r²SCAN+rVV10 run on unpassivated Cu₂O(111) surface, etch step *Cu + *OH + HCl(g) → *Cu-Cl + H2O(g) (HCl turning OH into H2O; once the site has reacted with 1 HCl), A_cell = 1.24 nm² (remark: other bonds change too; the saddle covers only a later part of the step; the surface is metastable, as it has a lower form) finished: Cu-Cl distance at the transition state (a bond that the reaction forms) = 3.54 Å, O-H distance at the transition state (a bond that the reaction forms) = 1.55 Å, chlorine–hydrogen separation in the transition state for the bond that breaks = 1.39 Å, O-Cu distance at the transition state (a bond that the reaction breaks, shortest of 3) = 1.89 Å, O-Cu distance at the transition state (a bond that the reaction breaks, longest of 3) = 2.36 Å